Calculated properties

formula & case & functional & remark & result \\
\hline
gaseous InBr3(C2H4)⁺ & doublet, cation of: tribromo(ethylene)indium & ωB97X-D3(BJ) & - & highest Hirshfeld spin population among the bromine atoms 0.50; Hirshfeld spin population on the ethylene ligand 0.00 \\
gaseous ScBr2(NH2)⁺ & doublet, cation of: amidodibromoscandium & ωB97X-D3(BJ) & - & highest Hirshfeld spin population among the bromine atoms 0.13; Hirshfeld spin density on the amido ligand 0.86 \\
gaseous CBr3I⁺ & doublet, rearranged, cation of: tribromoiodomethane & ωB97X-D3(BJ) & the ion is at best metastable & highest Hirshfeld spin population among the bromine atoms 0.34; Hirshfeld ρ$_s$(I) 0.64 \\
gaseous AlBr3(OMe2)⁺ & doublet, cation of: tribromo(dimethyl ether)aluminium & ωB97X-D3(BJ) & - & highest Hirshfeld spin population among the bromine atoms 0.50; Hirshfeld spin population on the dimethyl ether ligand 0.00 \\